First-principles data

Q: What does harmonic transition-state theory on rev-vdW-DF2 give for Ru(PF3)_ad → Ru_ad + PF3_ad on O/Ru(0001) (9.8 preadsorbed O atoms/nm²) (slab area 1.02 × 10⁻¹⁴ cm² per cell) (remark: this method missed its lab check on clean surfaces' barriers; the layer rearranges into a higher form than its reference, and a lower one may exist; the barrier may be too high, as the path starts above the reactants' lowest state; the saddle has no imaginary mode on a rigid slab)?
A: The log10 of the reverse rate constant in s⁻¹ at 300 °C, per site at unit coverages is 2.8.

Task: estimate the harmonic transition-state theory on RPBE//rev-vdW-DF2 result for Mo(CO)2* → Mo(CO)* + CO* on the Si-terminated (10-11) surface of hexagonal MoSi2 (remark: only an estimate, as no saddle converged).
Answer: log10 of the reverse rate constant in s⁻¹ at 300 °C, per site at unit coverages 10.2

Task: estimate the harmonic transition-state theory on r2SCAN+rVV10//rev-vdW-DF2 result for Mo(PF2)2(PF3)3* dissociation into Mo(PF2)2(PF3)2* and PF3* on Mo(110) (remark: the same calculation in rev-vdW-DF2 missed its lab check on barriers; the barrier may be too low, as DFT didn't follow the whole path).
Answer: log10 of the reverse rate constant in s⁻¹ at 300 °C, per site at unit coverages 4.3

Q: What does harmonic transition-state theory on RPBE//rev-vdW-DF2 give for SiCl2I2(a) → SiCl2I(a) + I(a) on the Si-terminated (111) face of TiSi2, Strukturbericht C54?
A: The log10 of the reverse rate constant in s⁻¹ at 300 °C, per site at unit coverages is 1.7 and the log10 of the reactive sticking coefficient at 300 °C is -10.7.

Q: What does harmonic transition-state theory on optB88-vdW//rev-vdW-DF2 give for the decomposition of surface-bound AlH2 to surface-bound AlH and hydrogen adatom on Rh(111) (remark: the same calculation in rev-vdW-DF2 missed its lab check on barriers)?
A: The log10 of the reverse rate constant in s⁻¹ at 300 °C, per site at unit coverages is 12.8.

Q: What does harmonic transition-state theory on r2SCAN+rVV10//rev-vdW-DF2 give for surface decomposition of SiF2CH3* to SiFCH3* + F* on the Si termination of TaSi2(10-12) (remark: the same calculation in rev-vdW-DF2 missed its lab check on barriers; the saddle has no imaginary mode on a rigid slab; a lower minimum than the products' lies just after the saddle)?
A: The log10 of the reverse rate constant in s⁻¹ at 300 °C, per site at unit coverages is 13.1.